DFT-r2SCAN run on Al₈C₃N₄ (space group R-3m) finished: imaginary dielectric function ε2 (interband only) at 0.5 eV = 4.9, imaginary dielectric function ε2 (interband only) at 0.75 eV = 1.9, imaginary dielectric function ε2 (interband only) at 1 eV = 0.30, imaginary dielectric function ε2 (interband only) at 1.25 eV = 0.09, imaginary dielectric function ε2 (interband only) at 1.5 eV = 0.06, imaginary dielectric function ε2 (interband only) at 2 eV = 0.12
DFT-r2SCAN run on LaNiZn (space group Pnma) finished: width of the energy range where the principal components of Re ε differ in sign = 0.00 eV, mean imaginary part of the interband dielectric function from 800 to 2500 nm = 40
DFT-r2SCAN run on BaAu₃Zn₂ (space group Cmcm) finished: Ba-site Vzz = 6.82 ×10²¹ V/m², Ba quadrupolar asymmetry parameter ηQ = 0.37, unsigned quadrupole coupling constant (QCC) of Ba = 38.9 MHz, maximum barium nuclear quadrupole resonance (NQR) frequency = 19.9 MHz, Zn-site Vzz = -2.03 ×10²¹ V/m², Zn quadrupolar asymmetry parameter ηQ = 0.14
r²SCAN+rVV10 shifted to the HSE06 gap run on C₂H₁₂N₂O₇P₂ (space group P-1) finished: refractive index in the long-wavelength limit = 1.54, high-frequency dielectric constant = 2.37, n at 589 nm = 1.55, long-wavelength birefringence = 0.033, birefringence (λ = 589 nm) = 0.034, Abbe value = 86